DFT (r2SCAN) gives rhombohedral HgInPTe (R3m) (+1.5% (10-10) biaxial strain) a lattice constant c of 22.42 Å, a density of 6.431 g/cm³, a mean distance to the nearest neighbour of 2.614 Å, a shortest distance from P to its first shell of neighbours of 2.498 Å, a longest distance from P to its first shell of neighbours of 2.629 Å and a strain normal to the (10-10) plane of -1.293 %.
rev-vdW-DF2 predicts that orthorhombic TiTaCo2Si2 (Amm2) (-1.2% (010) biaxial strain) has a density of states within about 0.2 eV of the Fermi level of 0.791 states/eV per atom, an energy relative to the unstrained cell of 1.326 meV/atom and a mean in-plane stress, positive in tension of -1.429 GPa.